First-principles data

When P on N's site next to interstitial Ga in wurtzite GaN (P63mc) (charge +1, C1 symmetry, local vibrational mode: the 4th highest of 4 found about its light atoms, mostly of atoms other than the defect's P, in a phonon gap) is calculated with r2SCAN, the kinetic energy fraction of the mode localized on a Ga atom near the defect is 0.26, the kinetic energy fraction of the mode localized on a Ga neighbor at 2.32 Å from the defect P is 0.23 and the kinetic energy fraction of the mode localized on a N atom near the defect is 0.05.